{"compound": "methylated amorphous SiO2 (a model of SiOCH), with 2.8 Si-CH3 and 1.4 OH per nm²", "system": "bis(ethylcyclopentadienyl)ruthenium adsorbed on a full inhibitor layer of butanoic acid (bound by nPrCOOH + OH* → C4H7O2* + H2O; 0.7 per nm²), 1.45 nm² cell", "method": "r2SCAN+rVV10", "remark": "not checked against measurements; one patch of a glass that a learned potential made; the slab may have a lower form", "adsorption energy for molecular (undissociated) adsorption, negative if favorable [eV]": -0.69}
{"compound": "amorphous Si3N4 with 4.3 NH2 and 4.3 NH per nm²", "system": "methoxo(methyl)bis(methylcyclopentadienyl)hafnium adsorbed on a full inhibitor layer of butanal (bound by butanal → C4H8O*; 0.9 per nm²), 1.16 nm² cell", "method": "HSE06-D3(BJ)//r2SCAN+rVV10", "remark": "not checked against measurements; one patch of a glass that a learned potential made; the slab has a lower form", "adsorption energy for molecular (undissociated) adsorption, negative if favorable [eV]": -1.21}